Computed values

Mn at the Ti position in cubic TiNiCuZn (F-43m, cubic) (site fraction 1/8) was studied in PBEsol, where its lattice constant a equals 5.836 Å, its mean distance from the doped site to its 8 nearest neighbours equals 2.495 Å and its change in volume per atom equals -0.683 %. A (11-20)-oriented surface of trigonal Ca2Au2PSb (P3m1, trigonal) (thickness t = 6.7 Å) was studied in HSE06, where its electron affinity equals 3.05 eV. Within r²SCAN+SOC, Al substituting for Ge (site 4 of 8) in SnGe8Si (R3m) (1 in 24) is found to have a density of states within about 0.4 eV of the Fermi level of 0.109 states/eV per atom. Within r2SCAN, a (11-20)-oriented surface of trigonal Na2ThF6 (P-31m, trigonal) (thickness t = 11.3 Å) is found to have an electron affinity of 1.57 eV. Within MACE-MPA-0 (machine-learned potential), hexagonal Y3PdAl5 (P-62m, hexagonal) is found to have a shear modulus (Hill average) of 54.20 GPa, a Young's modulus (Hill average) of 133.6 GPa, an elastic constant C11 of 136.1 GPa, an elastic constant C12 of 45.64 GPa, an elastic constant C13 of 58.11 GPa and an elastic constant C33 of 155.4 GPa. Within PBEsol, I at the Te position in orthorhombic Pb4S2SeTe (Pmm2, orthorhombic) (site fraction 1/4) is found to have a computed gap between filled and empty levels of 0.000 eV. Ge at the In position in tetragonal Ba2Mg4InGa3 (P-4m2, tetragonal) (site fraction 1/4) was studied in PBEsol, where its density of states within about 0.4 eV of the Fermi level equals 0.640 states/eV per atom. Within HSEsol, hexagonal Nb4InC2Se (P-6m2, hexagonal) is found to have a computed band gap of 0.00 eV.